substitutional Mn (Ni site) at the (111) twin boundary of NiSi in the MnP structure (areal solute density 0.88 atoms/nm²) was studied in DFT (r2SCAN) (remark: not checked against measurements; the functionals disagree on the sign), where its minimum E_seg with respect to an equivalent bulk NiSi site (negative if bound) equals -0.33 eV.